Calculated properties

r²SCAN gives MgPd3Y2 [P4/mmm, #123] a bulk modulus of 96 GPa. EAM (force field) gives PtTa8 [I4/mmm, #139] a bulk modulus of 191 GPa. r²SCAN predicts that INb3Se12 [P4/mnc, #128] has a bulk modulus of 18 GPa. MACE-MPA-0 (machine-learned potential) predicts that FeNiRh4S8 [F-43m, #216] has a bulk modulus of 96 GPa. PBEsol predicts that BeCd2SeTe3Zn [Cm, #8] has a bulk modulus of 49 GPa. PET-OMAD-S (machine-learned potential) predicts that Sr2Y2Au2SeS5 [Pm] has a bulk modulus of 55 GPa. HSE06 predicts that CaF2 [P42/mnm] has a bulk modulus of 67 GPa. Experimentally, CaF2 (fluorite, Fm-3m) has a bulk modulus of 84.5 GPa (298 K, adiabatic, from single-crystal elastic constants, pulse ultrasonic). PET-OMat-S (machine-learned potential) predicts that PSeYZr [R3m, #160] has a bulk modulus of 93 GPa. SevenNet-l3i5 (machine-learned potential) predicts that Cr3Mn4Ru [Pmmm, #47] (remark: doubtful: the cell is unstable against strain in DFT) has a bulk modulus of 167 GPa. MACE-MPA-0+D3(BJ) (machine-learned potential) predicts that CaMg3O12 [C2, #5] has a bulk modulus of 103 GPa. PET-OMat-S (machine-learned potential) gives LaSnZr2 [Cmcm, #63] a bulk modulus of 61 GPa. PBEsol predicts that CuAl2AsSe2 [F222] (remark: doubtful: it relaxed to a cell whose proportions differ from the given one's by over 8%) has a bulk modulus of 73 GPa. MACE-MPA-0 (machine-learned potential) predicts that Mo5N6Ti [I4/mmm, #139] has a bulk modulus of 229 GPa. PET-OMAD-S (machine-learned potential) gives BiPSc2 [R-3m, #166] a bulk modulus of 78 GPa. PBEsol predicts that Pd5Cd [C2/m] has a bulk modulus of 180 GPa. PBEsol gives Al2SnTe [I-42d, #122] a bulk modulus of 45 GPa. PET-MAD-S 1.6 (machine-learned potential) predicts that AlMo2 [P-3m1, #164] has a bulk modulus of 217 GPa. r²SCAN gives ordered Cd0.75Hg0.25Se0.75S0.25 [Amm2, #38] a bulk modulus of 53 GPa. MACE-MPA-0 (machine-learned potential) predicts that Cr12GaSn2 [I4/m, #87] has a bulk modulus of 166 GPa. PET-MAD-S 1.6 (machine-learned potential) gives ScAu8Ag2 [C2/m] a bulk modulus of 107 GPa. PET-OMat-S (machine-learned potential) predicts that AuCaPSr [Cm, #8] has a bulk modulus of 29 GPa. r²SCAN predicts that CdHg5Se6 [P31m, #157] has a bulk modulus of 50 GPa. PBEsol predicts that Ag2Ga3RhY3 [P-62m, #189] has a bulk modulus of 91 GPa. MACE-MPA-0 (machine-learned potential) gives ordered SrPbSTe0.25Se0.75 [R3m, #160] a bulk modulus of 41 GPa. vdW-DF-C09 gives CdCl4Na2 [Cmmm, #65] a bulk modulus of 20 GPa. PET-OMat-S (machine-learned potential) predicts that B2CaPt6 [P6/mmm, #191] has a bulk modulus of 157 GPa. PBEsol gives CHf4N3 [P-3m1, #164] a bulk modulus of 266 GPa. PBEsol gives Cl4FrK2Rb [P2/m, #10] a bulk modulus of 17 GPa. PET-OMAD-S (machine-learned potential) gives H6HfK2 [P-62m, #189] a bulk modulus of 35 GPa. SevenNet-l3i5 (machine-learned potential) gives Ga2GeBi [I-42d] a bulk modulus of 53 GPa. PBEsol predicts that MgSnTaZn [P-1, #2] has a bulk modulus of 105 GPa. GFN1-xTB (tight binding) gives ordered Sn0.375Si0.625 [P3m1, #156] a bulk modulus of 58 GPa.